With r²SCAN+rVV10, we obtain for Ba-substituted perovskite SrTiO3 (1 Ba on Sr sites per 4 formula units) ((001) film clamped to the lattice of LaNiO3, space group Cmm2) (remark: not checked against measurements; for one orientation of the dopants) a mean bond length of Ba of 2.758 Å, a shortest bond of Ba of 2.669 Å, an effective coordination number of Ba of 11.4, a largest displacement of Ba from its ideal site of 0.11 Å, a mean bond length of Sr of 2.717 Å and a shortest bond of Sr of 2.557 Å.
With r²SCAN+rVV10, we obtain for the 180° domain wall on (110) in tetragonal BaTiO3 (at -2% biaxial strain across the polar axis) a mean bond length of Ba (inside a domain) of 2.825 Å, a mean bond length of Ti (inside a domain) of 2.001 Å, a mean bond length of Ba (at the wall) of 2.824 Å, a mean bond length of Ti (at the wall) of 2.000 Å, a mean bond length of Ba (at the moving wall's transition state) of 2.824 Å and a mean bond length of Ti (at the moving wall's transition state) of 1.998 Å.